r2SCAN+rVV10//rev-vdW-DF2 gives *CH₃CH₂OH → *CH₂CH₂OH + *H on CH₂CHCH₂*-precovered Rh(111), 3.0 CH₂CHCH₂* nm⁻² (1.01 nm² cell) (remark: the same calculation in rev-vdW-DF2 missed its lab check on clean surfaces' barriers; any barrier to entering the layer is left out; the slab's lower magnetic state isn't used) an apparent activation barrier, referenced to the gas-phase reactant of 0.04 eV.
transition-state theory on HSE06-D3(BJ)//r2SCAN+rVV10 gives the etch step (*O)SiF3 + COF2(g) → *OCOF + SiF4(g) (COF2 breaking the last Si-O back bond; once the site has reacted with 2 HF) on amorphous SiO2 with 4.1 F per nm² (at the Si that starts bonded to F at 1.56, F at 1.57, F at 1.57 and O at 1.60 Å, whose 1.60 Å bond breaks, 1.45 nm² cell) (remark: r2SCAN+rVV10 missed its lab check on barriers; one patch of a glass that a learned potential made; one site of one small amorphous model; the surface is metastable, as it has a lower form) a base-10 logarithm of the reaction rate in s⁻¹ per unoccupied site, starting from the gaseous reactant at 1 Torr and 25 °C of -40.0, a base-10 logarithm of the reaction rate in s⁻¹ per unoccupied site, starting from the gaseous reactant at 1 Torr and 250 °C of -23.1, a base-10 logarithm of the reaction rate in s⁻¹ per unoccupied site, starting from the gaseous reactant at 1 Torr and 600 °C of -13.9, a base-10 logarithm of the first-order rate constant in s⁻¹ for reaction of the adsorbed reactant at 25 °C of -33.5, a base-10 logarithm of the first-order rate constant in s⁻¹ for reaction of the adsorbed reactant at 250 °C of -14.8 and a base-10 logarithm of the first-order rate constant in s⁻¹ for reaction of the adsorbed reactant at 600 °C of -4.9.
TASK predicts that a C dangling bond (backed by three C, a C on a Si site of the top layer) with added S near the interface of SiO2 on the polar faces of 4H-SiC (model 4) (1.1 Å into the 4H-SiC from interface 1, the Si face, (0001), of 4H-SiC against SiO2) (remark: one site in one model; shallow levels aren't counted; a lower structure may be missing; its depth differs with its charge) has a favoured charge state with the Fermi energy at the 4H-SiC VBM of 0.00 e and a q at E_F = E_CBM (4H-SiC) of -1 e.
optB88-vdW//rev-vdW-DF2 predicts that the reaction Al(iPr-amd)Cl2* → AlCl2* + iPr-amd* on Al-terminated Ni2Al3(10-11) (iPr-amd: N,N'-diisopropylacetamidinate) (remark: this method puts whole depositions too far uphill) has a reaction energy E_rxn, non-interacting separate adsorbates of -0.43 eV.
r2SCAN meta-GGA predicts that the Ga_Sb–Hᵢ complex in zincblende gallium antimonide (space group F4̄3m, #216) (in its lowest form at each charge) (remark: not checked against measurements) has an Ω_rel for q = -1 with E_F at the valence-band maximum of 1.2 Å^3, a relaxation volume ΔV_rel of the -1 charge state, Fermi energy at the conduction band edge of -21.4 Å^3, a linear strain dependence of the formation energy under in-plane biaxial tension on (001), defect charge -1, Fermi level pinned at the valence band edge of -4 meV/%, a dE_f/dε for uniaxial stress ∥ [110] (ε > 0 in tension, q = -1, E_F = E_VBM, min. over orientations) of -8 meV/% and a formation energy change per unit tensile strain under [110] uniaxial stress, highest value over orientations, q = -1, E_F at the valence band maximum of 4 meV/%.
LAK on r2SCAN geometries gives an O atom (of a hydroxyl; neighbours In at 2.30 Å (which has 6 O), In at 2.31 Å (6 O); H at 0.975 Å; 0.98 Å from the defect) at interstitial H (charge -1; as a hydroxyl; nearest metals In at 2.7 Å, In at 2.8 Å, Zn at 2.9 Å, In at 3.2 Å and In at 3.3 Å) in amorphous In-Ga-Zn-O (In:Ga:Zn = 10:1:1) (remark: such values missed their lab check; a learned potential made the glass; it may ionize in a larger cell; metals trap two of the electrons, and in HSE06 such forms are almost never as stable as charge +1; the sign means little, as η is near 1) a ¹⁷O quadrupolar coupling constant C_Q of -6.71 MHz and an electric field gradient asymmetry parameter of 0.86.
r2SCAN+rVV10 predicts that the band of the symmetric C-H stretch of CH3 bonded to N (2 modes per cell) at the reacting site after the step SiMe3(NMe2) → SiMe3* + NMe2* on pristine GaAs(110) (1.4 nm² cell) (remark: not checked against measurements; the product may have lower forms) has an infrared intensity I_⊥ (per cell, field perpendicular to the surface plane) of 26 km/mol.
r2SCAN with HSE06 band edges gives W_Mg in normal spinel magnesium aluminate a maximum stable charge state, q_max of 4 e and a lowest stable charge state of -2 e.
r2SCAN+rVV10 gives the band of the Hf-Cl stretch of Cl bonded to Hf (mixed with the motion of the slab's own bonds; 2 modes per cell) at the reacting site before the step HfCl3* → HfCl2* + Cl* (earlier: HfCl4 dissociates at its bond to Cl) on bare (0001) surface of α-Al₂O₃ (1.4 nm² cell) (remark: other bonds also changed, which the equation doesn't show) an average length of the bonds undergoing the stretching vibration of 2.319 Å and an interatomic force constant along the bond axis, from the Cartesian Hessian of 14.4 eV/Å².
r2SCAN+rVV10 on rev-vdW-DF2 geometries predicts that an ordered monolayer of the phosphonic acid C8H19O3P (R-PO(OH)2 → RPO3H* + ½ H2, R = octyl) on bare θ-TaN(0001), Ta termination (remark: not checked against measurements; the uncoated surface has a lower, rebuilt form; a small difference, which magnifies errors; at one density or more, a head's P has sunk onto the metal, so it's no plain phosphonate; at one density or more, a packing that reacted further is lower, so the layer may not last; at one density or more, a proton has passed between the heads, so the equation gives their average form) has a reaction energy ΔE_r per molecule inserted into the monolayer (from 3.36 to 3.84 molecules/nm², negative if downhill) of -6.6 eV and a reaction energy ΔE_r per molecule inserted into the monolayer (from 3.84 to 4.48 molecules/nm², negative if downhill) of -3.1 eV.
DFT-LDA predicts that a bilayer of α-In2Se3-type Ga2Te3 (fourfold side down) sliding from AbBcA BcCaB to AbBcA CaAbC stacking (sites lettered from the bottom, anions in capitals) (remark: not checked against measurements; rough, as the gap is nearly or fully closed; a layer's own planes slip at some shifts, so it may keep its form only by symmetry) has a change in the potential step ΔV = V(vacuum above) − V(vacuum below) of 68.0 mV and a magnitude of ΔP_2D/2 on switching (out-of-plane dipole per unit area) of 0.301 pC/m.
DFT (PBEsol) predicts that the band of the umbrella of CH3 bonded to N (2 modes per cell) at the reacting site before the step NMe2* → MeN=CH2* + H* (earlier: NMe2 is adsorbed alone) on bare Mo(110) surface (1.1 nm² cell) (remark: not checked against measurements) has an infrared intensity I_⊥ (per cell, field perpendicular to the surface plane) of 1.7 km/mol.
LAK with a full core hole on r2SCAN geometries predicts that an O atom (of a hydroxyl; neighbours Ga at 1.85 Å (which has 4 O), Zn at 1.97 Å (4 O); H at 0.971 Å; 0.97 Å from the defect) at interstitial H (charge +1; as a hydroxyl; nearest metals Ga at 2.4 Å, Zn at 2.6 Å, Ga at 2.7 Å, Zn at 2.9 Å and Ga at 3.1 Å) in amorphous oxide of Ga and Zn in the atomic ratio 1:1 (1 eV broadening, energy scale calibrated to ZnO's measured peak) (remark: not checked against measurements; a learned potential made the glass) has an O K-edge XAS cross section at the maximum of the sole peak of 1.54 Mb.
RPBE on rescaled r2SCAN geometries predicts that a free-standing (111) slab, 0.43 nm thick, of cubic OsAl (space group Pm3̄m, #221) (5 atomic layers, both faces Al-terminated) (remark: functionals differ widely on its moments) has a max. site magnetic moment of 0.00 μB.
HSE06 ΔSCF on r2SCAN geometries gives the Ga_Ge–Liᵢ complex in diamond-cubic germanium (space group Fd3̄m, #227) (at the measured lattice, charge 0, atom: Ga with 4 Ge at 2.39 to 2.48 Å and 1 Li at 2.49 Å, part of the defect) (remark: such values missed their lab check, which had only other elements; one k-point can split like atoms by about 0.3 eV) a Ga 2p core-level shift with respect to Ga_Ge in the -1 charge state of 0.42 eV.
optB88-vdW//rev-vdW-DF2 gives Al(N(CH3)2)2(acac) adsorbed on Al/Cu-terminated θ-CuAl2(101) (acac: acetylacetonate) (remark: the same calculation in rev-vdW-DF2 missed its lab check) an adsorption energy (negative values indicate binding) of -2.26 eV and a ΔE_f (vs. Al(s), CH₄(g), H₂O(g), NH₃(g), H₂(g)) of 4.06 eV.